DFT results

1. intermetallic Ta₁₀CoRh (I4/mmm, tetragonal): HSE06 volume per atom 17.0 A^3/atom